DFT results

DFT-r2SCAN run on Sn3Zr4GaTe2Se2 in Pm, No. 6 finished: total magnetic moment per atom = 0.00 Bohr magnetons per atom
HSE06+D3 run on W2RbO4F5 in P2/c, No. 13 finished: calculated minimum direct energy gap = 5.44 eV, calculated energy gap including spin-orbit interaction = 4.45 eV, crystal density = 5.75 g/cc, decomposition energy (negative if stable) = 8 meV atom⁻¹
DD-RSH-CAM run on GaZnIO6 in P4_2nm, No. 102, against: GaN finished: bandgap calculated with the DD-RSH-CAM functional = 3.99 eV
r2SCAN+U run on Ba24Co7O40C in P-4m2, No. 115 finished: E_f = -2.42 eV atom⁻¹
DFT-r2SCAN run on Zr2Ba2O5 in P4/mmm, No. 123 finished: volume per atom = 16.3 Å³ per atom
DFT-r2SCAN run on Sn3Ir5Ru3Ta8Li3Ge5 in R3m, No. 160 finished: total magnetic moment per atom = 0.00 Bohr magnetons per atom
DFT-HSE06 run on GeO5Se in C2/c, No. 15 finished: min[E_CB2(k) − E_CB1(k)] for k near the CBM (HSE06, up to 5 eV) = 1.45 eV
DFT-r2SCAN run on rutile IrO2, neutral vacant O site, O-rich conditions finished: defect formation enthalpy ΔHf = 3.74 eV